{"compound": "InGa7Te2Se6", "space_group": "P3m1", "system": "+1.6% biaxial strain in the (0001) plane", "method": "HSE06+D3", "strain normal to the (0001) plane [%]": -0.367}
{"compound": "Ga2InPAs2", "space_group": "No. 156", "system": "(0001) biaxial strain, ε = +3%", "method": "HSE06", "strain normal to the (0001) plane [%]": -1.211}